Computed values

MgHf2In3 (Cmmm) by DFT (PBEsol) => density of electronic states g(E) within roughly 0.2 eV on either side of the Fermi level 0.372 states/eV per atom, Hill shear modulus 53.80 GPa, VRH Young's modulus 134.8 GPa, Poisson's ratio from the Hill-averaged bulk and shear moduli 0.252, v_L (polycrystal) 4.107 km/s, S-wave velocity of the polycrystalline material 2.364 km/s
(110)-oriented Sc5RuAu4 surface (P4/mmm), t_film = 9.3 Å by hybrid DFT (HSE06) => density of electronic states g(E) within roughly 0.2 eV on either side of the Fermi level 0.525 states/eV per atom
(110)-oriented Rh5CoAl4 surface (P4/mmm), t_film = 6.3 Å by vdW-DF => density of electronic states g(E) within roughly 0.2 eV on either side of the Fermi level 0.666 states/eV per atom, spin polarization near the Fermi level -27.55 %, max. atomic spin moment m_s 2.092 Bohr magnetons
(110)-oriented Y5CuIn4 surface (P4/mmm), t_film = 7.4 Å by DFT (r2SCAN) => density of electronic states g(E) within roughly 0.2 eV on either side of the Fermi level 0.698 states/eV per atom
HfNb2WN4 (P-6m2) by HSEsol => density of electronic states g(E) within roughly 0.2 eV on either side of the Fermi level 0.301 states/eV per atom
(100)-oriented Mg8Pd2Sn3 surface (Cmmm), t_film = 4.3 Å by r2SCAN+rVV10 => density of electronic states g(E) within roughly 0.2 eV on either side of the Fermi level 0.305 states/eV per atom
V3Rh7, film with its surfaces parallel to the (100) planes, ≈13-Å-thick layer, film plane {110} in the underlying cubic frame by hybrid DFT (HSE06) => density of electronic states g(E) within roughly 0.2 eV on either side of the Fermi level 0.558 states/eV per atom
PtGaSi (P4/nmm), (100) surface, 10.2 Å film by r2SCAN+rVV10 (remark: doubtful) => density of electronic states g(E) within roughly 0.2 eV on either side of the Fermi level 0.401 states/eV per atom
(100)-oriented IrAlO4 surface (Cmmm), t_film = 12.4 Å by DFT (PBEsol) => density of electronic states g(E) within roughly 0.2 eV on either side of the Fermi level 0.483 states/eV per atom
(11-20)-oriented Sc4Ir3Ag surface (R-3m), t_film = 9.1 Å by DFT (r2SCAN) => density of electronic states g(E) within roughly 0.2 eV on either side of the Fermi level 0.587 states/eV per atom
HfPdAs (P-62m), (10-10) surface, 17.2 Å film by rev-vdW-DF2 => density of electronic states g(E) within roughly 0.2 eV on either side of the Fermi level 0.632 states/eV per atom
(110)-oriented Mg3Au2Zn2 surface (Cmmm), t_film = 11.9 Å by DFT-LDA => density of electronic states g(E) within roughly 0.2 eV on either side of the Fermi level 0.370 states/eV per atom